{"compound": "LaIrAs₂", "space_group": "No. 166", "system": "neutral Ir vacancy, 32-atom cell", "method": "GGA-PBEsol", "density of states within about 0.4 eV of the Fermi level [states/eV per atom]": 0.268}
{"compound": "Zr₄GaSnC₂", "space_group": "No. 187", "system": "neutral Sn-on-Ga antisite, 32-atom cell", "method": "GGA-PBEsol", "density of states within about 0.4 eV of the Fermi level [states/eV per atom]": 0.321}
{"compound": "CaRuFeSi₂", "space_group": "No. 119", "system": "Ni on the Fe site, 1 in 5", "method": "GGA-PBEsol", "density of states within about 0.4 eV of the Fermi level [states/eV per atom]": 0.676, "spin polarisation near the Fermi level [%]": -22.17, "net spin moment of the cell [μB]": 2.793, "largest spin moment on one atom [μB]": 0.727}
{"compound": "TiMo2TaS8", "space_group": "P-6m2", "system": "neutral Ta-on-Mo antisite, 36-atom cell", "method": "BEEF-vdW", "density of states within about 0.4 eV of the Fermi level [states/eV per atom]": 0.419}